We ran transition-state theory on HSE06-D3(BJ)//r2SCAN+rVV10 on the reaction PH2(tBu) → PH2* + tBu* (PH2(tBu) = (tert-butyl)phosphine) on adsorbate-free Ge(100) with p(2×2) dimer buckling (10 Pa gas pressure, 1.28 nm² cell) (remark: r2SCAN+rVV10 missed its lab check on sticking probabilities; a higher saddle may lie on the way; a lower path may exist; a structure isn't fully relaxed; an approximate top, which may be no true saddle; the product may have a lower form; with estimated vibrations) and found that its log10 of the net rate per site in s⁻¹ at 150 °C, ignoring competing reactions is -12.9, its log10 of the net rate per site in s⁻¹ at 250 °C, ignoring competing reactions is -8.0, its log10 of the net rate per site in s⁻¹ at 350 °C, ignoring competing reactions is -5.0 and its log10 of the net rate per site in s⁻¹ at 450 °C, ignoring competing reactions is -4.0.